Calculated properties

- the reaction Ru(EtCp)* → Ru(cyclo[C(CH2CH2)CHCHCHCH])* + H* on Ru(10-11): harmonic transition-state theory on optB88-vdW//rev-vdW-DF2 (remark: the same calculation in rev-vdW-DF2 missed its lab check on barriers) log10 of the forward rate constant in s⁻¹ (200 °C) 6.1, log10 of the forward rate constant in s⁻¹ (300 °C) 7.2, log10 of the forward rate constant in s⁻¹ (400 °C) 7.9, log10 of the backward rate constant in s⁻¹ (300 °C, per site at unit coverages) 6.1
- surface reaction SiH2OC(CH3)(CHC(CH3)(O))_ads → acac_ads + SiH2_ads on Mo(111), acac: acetylacetonate: harmonic transition-state theory on r²SCAN+rVV10//rev-vdW-DF2 (remark: the same calculation in rev-vdW-DF2 missed its lab check on barriers; the barrier may be too low, as DFT didn't follow the whole path) log10 of the forward rate constant in s⁻¹ (200 °C) 8.4, log10 of the forward rate constant in s⁻¹ (300 °C) 9.2, log10 of the forward rate constant in s⁻¹ (400 °C) 9.8, log10 of the backward rate constant in s⁻¹ (300 °C, per site at unit coverages) 4.0